Within HSE06, iridium incorporated on the indium sublattice in ordered In0.25Al0.75As in P-43m (alloy with ordered site occupancies) is found to have a closest iridium–arsenic distance, charge state +2 of 2.38 Å, a magnitude of the Ir displacement from its lattice site for defect charge +2 of 0.02 Å, a closest iridium–arsenic distance, charge state +1 of 2.40 Å, a magnitude of the Ir displacement from its lattice site for defect charge +1 of 0.07 Å, a closest iridium–arsenic distance, charge state 0 of 2.42 Å and a magnitude of the Ir displacement from its lattice site for defect charge 0 of 0.01 Å.